[r2SCAN+rVV10] TaWS4 in Pm, metal: Li: reduction potential vs. Li = 2.59 V, specific capacity for the first step of reduction by lithium = 18 mAh/g
[r2SCAN+U] SnV3O9 in Cc, metal: Li: reduction potential vs. Li = 3.61 V, specific capacity for the first step of reduction by lithium = 48 mAh/g